First-principles data

According to DFT-HSE06, a Ge vacancy (V_Ge) near the interface of a coherent Si₀.₇₅Ge₀.₂₅ film on Si(001) (2.1 Å into the Si0.75Ge0.25 from interface 1, at a site bonded to 4 Si, Fermi level at the VBM of Si0.75Ge0.25, against Ge) (remark: one site in one model; not checked against measurements) has a formation energy, charge state -2 of 5.09 eV. According to ωB97M-V//ωB97X-D3(BJ), gaseous NMe2Pr (name: N,N-dimethylpropylamine) has a N 2p contribution to the orbital from which the electron is removed in vertical ionisation of 67 %, a H 1s contribution to the orbital from which the electron is removed in vertical ionisation of 22 %, a C 2p contribution to the orbital from which the electron is removed in vertical ionisation of 6 %, a N 2s contribution to the orbital from which the electron is removed in vertical ionisation of 4 % and an RMS radius of the orbital vacated by vertical ionization of 1.5 angstrom. According to RPA@PBEsol//r2SCAN+rVV10, H₂O on Si₀.₅Ge₀.₅(100)-(2×1):H, one H on every dimer atom (molecularly adsorbed at 0.82 per nm²) (remark: not checked against measurements; one random arrangement of the alloy) has an E_ads (negative for stable adsorption) of -0.16 eV. According to transition-state theory on HSE06-D3(BJ)//r2SCAN+rVV10 with a ωB97M-V cluster correction, the reaction H(g) + Cl* → HCl(g) (abstraction by a radical) at a surface Ge atom on chlorine-terminated Ge(001)-2×1 surface (lateral cell area of 2.56 nm²) (remark: r2SCAN+rVV10 missed its lab check on barriers) has a log10 of the reaction rate per free site in s⁻¹ from the gas at 1 Torr and 300 °C of 3.7, a log10 of the reaction rate per free site in s⁻¹ from the gas at 1 Torr and 400 °C of 4.1 and a log10 of the reaction rate per free site in s⁻¹ from the gas at 1 Torr and 500 °C of 4.4. At the scalar-relativistic PBE0 level, an isolated pair of neutral Pd and Xe atoms (lowest electronic state found, relative to the separate atoms) (remark: not checked against measurements) shows an interaction energy at a separation of 2.4 Å of -0.330 eV. According to r2SCAN+rVV10, the reaction PCl3 → PCl* + Cl* + Cl* on bare Si(100) in the p(2×2) buckled-dimer reconstruction (slab cell with a surface area of 1.18 nm²) has a length of the new Cl-Si bond in the product (shortest of 3) of 2.07 Å, a length of the new Cl-Si bond in the product (longest of 3) of 2.28 Å and a length of the new P-Si bond in the product of 2.21 angstrom. At the PBE0-D3(BJ)//ωB97X-D3(BJ) level, dissociative ionization of gaseous AlH(SiH₃) into Al(SiH₃) + H⁺ + 2 e⁻ by electron impact (remark: not checked against measurements) shows a minimum energy thermochemically required for the reaction at 0 K of 15.84 eV. At the scalar-relativistic LDA level, an isolated pair of neutral Cr and Se atoms (lowest electronic state found, relative to the separate atoms) (remark: not checked against measurements) shows an interaction energy at a separation of 0.25 Å of 8620.7 eV, an interaction energy at a separation of 0.3 Å of 5621.9 eV, an interaction energy at a separation of 0.35 Å of 3884.9 eV, an interaction energy at a separation of 0.4 Å of 2649.5 eV, an interaction energy at a separation of 0.45 Å of 1841.8 eV and an interaction energy at a separation of 0.5 Å of 1320.7 eV. According to BEEF-vdW on rescaled rev-vdW-DF2 geometries, a substitutional Si impurity at a lattice site 0.7 Å beneath the (10-10) surface of Ru (remark: the same calculation in rev-vdW-DF2 missed its lab check on pure metals) has an E_sub (Si replacing Ru, solid Si and Ru as references) of -1.50 eV and a seg. energy (ref. like site at depth 4.6 Å, negative favors this site) of -1.12 eV. According to r2SCAN+rVV10, P21/c ZrO₂ with 12.5% of the cations replaced by Sb, charge-balanced by O vacancies at 3.12% site concentration (stress-free, Zr₂₈Sb₄O₆₂ SQS supercell, one configuration) has an average Bader charge of Sb of 1.99 e, an average Bader charge of Zr of 2.68 e and an average Bader charge of O of -1.34 e. At the transition-state theory with Eckart tunneling on PBE0-D3(BJ)//ωB97X-D3(BJ) level, the gas-phase oxidative addition Mo(CH2CHCH2)Cp(CO) + HCl → MoH(CH2CHCH2)CpCl(CO) (remark: the same calculation in ωB97M-V missed its lab check on rates; part of the path wasn't followed, so the barrier may be higher; overstated, as the saddle lies below the reactants; may be far slower at low pressure) shows a log₁₀ of the rate coefficient in cm³ molecule⁻¹ s⁻¹ at 100 °C in the high-pressure limit of -9.4, a log₁₀ of the rate coefficient in cm³ molecule⁻¹ s⁻¹ at 200 °C in the high-pressure limit of -9.4, a log₁₀ of the rate coefficient in cm³ molecule⁻¹ s⁻¹ at 300 °C in the high-pressure limit of -9.5 and a log₁₀ of the rate coefficient in cm³ molecule⁻¹ s⁻¹ at 400 °C in the high-pressure limit of -9.8. At the rev-vdW-DF2 level, CH₄ adspecies on the Al termination of Al₃Ti(110) shows a change in zero-point energy upon adsorption of 0.02 eV, a net Bader charge of the adsorbate of -0.03 e, a change in work function due to adsorption of one adsorbate per 1.4 nm² of -0.03 eV and a highest-frequency harmonic mode of the adsorbate of 3053 cm-1.